crystal, symmetry, functional, ΔH_f [eV per atom]
Ni19 Y5, "R-3m, no. 166", r²SCAN, -0.33
C1 Li3 O7 Si1 V1, "P21/m, no. 11", r2SCAN+U, -2.42
Cd1 I4 Mg1, "R-3m, no. 166", r2SCAN+rVV10, -0.96
Pd2Pt8Ge, C2/m, r²SCAN, -0.09
Mg1 Zn4 Zr5, "P4/mmm, no. 123", r²SCAN, -0.23
Ba1 Ca2 Cl8 Pb1, "P2/m, no. 10", r2SCAN+rVV10, -2.45
Mg1 O10 Si4 Sn1, "P4/ncc, no. 130", r²SCAN, -2.73
Br1 Ce1 Cl3, "C2/m, no. 12", r2SCAN+rVV10, -2.16
Cl6 Tl2 U1, "C2/m, no. 12", r2SCAN+U, -1.72
Br2 Ge1 Tb2, "P-3m1, no. 164", r2SCAN+rVV10, -1.70
As2 Mn2 Ra1, "I4/mmm, no. 139", r2SCAN+rVV10, -0.95
Ag2 Al7, "P-31m, no. 162", r²SCAN, 0.01
Ca1 O6 Ru1 Sn1, "P-31c, no. 163", r²SCAN, -1.73
As2 Np1, "P4/nmm, no. 129", r²SCAN, -0.93
Ag2 Al1 Ga1 Sc4, "R-3m, no. 166", r²SCAN, -0.44
Si3 Th1 Ti1, "P63/mmc, no. 194", r²SCAN, -0.71
Cu1 Mn1 O8 Se2, "C2/m, no. 12", r2SCAN+U, -0.94
As4 Ni2 Pd2 Ti2 Zr1, "Pm, no. 6", r²SCAN, -0.80
Cu2 Ga8 Ir1, "C2/m, no. 12", r²SCAN, -0.11
ZrTi2H4, Fd-3m, r²SCAN, -0.53
TlPbSeCl, R3m, r2SCAN+rVV10, -0.89
Ca1 Pd15 Y4, "P4/mmm, no. 123", r²SCAN, -0.81
Cl4 Cs2 O2 U1, "C2/m, no. 12", r2SCAN+rVV10, -2.59
Ag1 Cl6 Na1 Ti1, "P312, no. 149", r2SCAN+rVV10, -1.66